Computed values

compound, space group, system, functional, remark, result
monoclinic hafnia, -, "Ca_Hf–N_O, charge +2, spin 1/2, on the O site with 3 Hf at a mean 2.08 Å, about C1 symmetry, nucleus: O with 1 N at 1.35 Å, 2 Hf at 2.17 to 2.55 Å and 1 Ca at 2.26 Å, 1.35 Å from the atom with the most spin", r2SCAN on HSE06 geometries, -, ¹⁷O quadrupole coupling constant -12.1 MHz; atomic spin population (Voronoi partitioning) 0.156 electrons
monoclinic zirconium dioxide, -, "point defect Nb_Zr, charge 0, spin 1/2, about C1 symmetry, nucleus: O with 2 Zr at 2.07 to 2.08 Å and 1 Nb at 2.08 Å, 2.08 Å from the atom with the most spin", r2SCAN on HSE06 geometries, "the sign means little, as η is near 1", ¹⁷O quadrupole coupling constant 0.91 MHz
theta-aluminum oxide, C2/m, "F_O–Hᵢ, charge -1, spin 1/2, on the O site with 3 Al at a mean 1.83 Å, about C1 symmetry, nucleus: O with 3 Al at 1.76 to 1.79 Å, 1.76 Å from the atom with the most spin", r2SCAN on HSE06 geometries, this charge is never the stable one, ¹⁷O quadrupole coupling constant 2.77 MHz; atomic spin population (Voronoi partitioning) 0.079 electrons